Computed values

Formula & Space group & Case & Method & Remark & Result \\
\hline
non-crystalline HfSiO$_4$ & - & reaction Si-O + H2O → Si-OH + H-O of one molecule with one Si-O bond, attack on Si with 4 O ligands, at one bond of length 1.65 Å selected for a low TS, leaving O attached to 1 Si and 2 Hf at 102° and 127° relative to the bond & transition-state theory on r2SCAN+rVV10 & not checked against measurements; a learned potential made the glass; other bonds change too; the highest of 2 saddles; includes the molecule's move from another atom, where it may react more easily; rough, as the saddle's unstable mode wasn't resolved; the attacked bond doesn't fully break; a higher saddle may lie on the way; no tunnelling or back reaction & lg A at 25 °C (prefactor A in s⁻¹, incl. ZPVE contribution) 13.1; lg A at 400 °C (prefactor A in s⁻¹, incl. ZPVE contribution) 13.0; lg A at 900 °C (prefactor A in s⁻¹, incl. ZPVE contribution) 13.0 \\
α-quartz SiO$_2$ & P3$_2$21, trigonal & As–B complex (As$_\text{Si}$–B$_\text{Si}$), charge -1, spin 1/2, about C1 symmetry, nucleus: Si with 4 O at 1.60 to 1.63 Å, 3.19 Å from the atom with the most spin & DD-PBE0 on HSE06 geometries & this charge is never the stable one; the isotropic part lacks core polarization & A$_{iso}$(²⁹Si) -3.40 MHz; axial component b of the ²⁹Si hyperfine tensor (A∥ = a + 2b) -2.33 MHz \\